Computed values

At the DFT-r2SCAN level, Ag1 Ba2 Ge2 Si1 (Fmmm) shows a distance between the nearest germanium and silicon atoms of 2.44 Å, a distance between the nearest silver and silicon atoms of 2.54 Å, a distance between the nearest barium and silicon atoms of 3.47 Å and a distance between the nearest barium and silver atoms of 3.52 Å. At the DFT-r2SCAN level, PuAlB4 (Pbam) shows a nearest-neighbour B–B distance of 1.73 Å, a distance between the nearest aluminum and boron atoms of 2.30 Å and a distance between the nearest plutonium and boron atoms of 2.64 Å. At the DFT-r2SCAN level, Cr2 Mn1 Se4 (C2/m) shows a distance between the nearest chromium and selenium atoms of 2.51 Å and a distance between the nearest manganese and selenium atoms of 2.65 Å. At the DFT-r2SCAN level, Ga1 Pd1 Pt1 Sc1 (F-43m) shows a distance between the nearest palladium and gallium atoms of 2.75 Å and a distance between the nearest scandium and platinum atoms of 2.75 Å. At the DFT-r2SCAN level, Ca4 Cr1 N4 (Pnma) shows a distance between the nearest chromium and nitrogen atoms of 1.68 Å and a distance between the nearest calcium and nitrogen atoms of 2.27 Å. According to DFT-r2SCAN, TaRuP (P-62m) has a distance between the nearest ruthenium and phosphorus atoms of 2.36 Å and a distance between the nearest tantalum and phosphorus atoms of 2.55 Å. At the DFT-r2SCAN level, Pt1 Rh1 Ru1 W1 (Pmmm) shows a distance between the nearest rhodium and platinum atoms of 2.70 Å and a distance between the nearest tungsten and ruthenium atoms of 2.70 Å. According to r2SCAN+rVV10, Ac3 K3 Pa1 S8 (R-3m) has a distance between the nearest protactinium and sulfur atoms of 2.76 Å, a distance between the nearest actinium and sulfur atoms of 2.98 Å and a distance between the nearest potassium and sulfur atoms of 3.24 Å. At the DFT-r2SCAN level, Ag4 Ga5 Mg2 (Immm) shows a nearest-neighbour Ga–Ga distance of 2.56 Å, a distance between the nearest silver and gallium atoms of 2.60 Å and a distance between the nearest magnesium and silver atoms of 2.85 Å. According to DFT-r2SCAN, CoBe4Ga (F-43m) has a nearest-neighbour Be–Be distance of 2.08 Å, a distance between the nearest cobalt and beryllium atoms of 2.46 Å and a distance between the nearest beryllium and gallium atoms of 2.47 Å. At the r2SCAN+rVV10 level, Ac1 I4 Na1 (C2/m) shows a distance between the nearest actinium and iodine atoms of 3.21 Å and a distance between the nearest sodium and iodine atoms of 3.22 Å. At the DFT-r2SCAN level, Cr1 Mo4 W5 (P4/mmm) shows a distance between the nearest tungsten and chromium atoms of 2.66 Å and a distance between the nearest tungsten and molybdenum atoms of 2.72 Å. According to DFT-r2SCAN, Bi1 Pd12 Y3 (P4/mmm) has a nearest-neighbour Pd–Pd distance of 2.87 Å, a distance between the nearest yttrium and palladium atoms of 2.87 Å and a distance between the nearest palladium and bismuth atoms of 2.88 Å. According to r2SCAN+rVV10, Cl4 H2 (Cm) has a distance between the nearest hydrogen and chlorine atoms of 1.29 Å and a nearest-neighbour Cl–Cl distance of 2.01 Å. At the DFT-r2SCAN level, Ag1 H2 In1 O8 P2 (P21/c) shows a distance between the nearest hydrogen and oxygen atoms of 0.99 Å, a distance between the nearest phosphorus and oxygen atoms of 1.51 Å, a distance between the nearest indium and oxygen atoms of 2.10 Å and a distance between the nearest silver and oxygen atoms of 2.34 Å. According to DFT-r2SCAN, La4Al (C2/m) has a nearest-neighbour La–La distance of 2.99 Å and a distance between the nearest lanthanum and aluminum atoms of 3.19 Å.